DFT results

Within r2SCAN meta-GGA, the (100) surface of Ca2In2Bi3 (C2/m) (8.1 Å film) is found to have a surface energy of 0.5 J/m².

Within optPBE-vdW, the LaCoPoO<sub>6</sub> (11-20) surface (#149) (10.4 Å film) (remark: doubtful: it includes the strain energy of another functional's geometry) is found to have a surface energy of 1.0 J/m².

The (11-20) surface of RaCd2P2 (P-3m1) (8.8 Å film) was studied in PET-MAD-S 1.6 (machine-learned potential), where its surface energy equals 0.6 J/m².

Within GGA-PBEsol, the ordered Zr<sub>0.75</sub>Ti<sub>0.25</sub>N (100) surface (#139) (4.5 Å film) is found to have a surface energy of 1.6 J/m².

the YB<sub>2</sub>C<sub>2</sub> (101) surface (#140) (10.6 Å film) was studied in optB86b-vdW (remark: doubtful: it includes the strain energy of another functional's geometry), where its surface energy equals 2.0 J/m².

the Sc<sub>2</sub>SbTe (11-20) surface (#194) (4.1 Å film) was studied in HSE12s (remark: doubtful: it includes the strain energy of another functional's geometry), where its surface energy equals 0.6 J/m².

the CaNi<sub>4</sub>Si<sub>2</sub> (001) surface (#136) (7.2 Å film) was studied in GGA-PBEsol, where its surface energy equals 2.1 J/m².

the Ag<sub>5</sub>SF<sub>4</sub> (100) surface (#87) (7.8 Å film) was studied in r2SCAN meta-GGA (remark: doubtful: it includes the strain energy of another functional's geometry), where its surface energy equals 0.5 J/m².